ordered Ga0.2Al0.8P0.8As0.2 in R3m by TASK -> effective mass of electrons 0.33 m_e
KAg2YCl6 in R-3 by LDA -> effective mass of electrons 0.47 m_e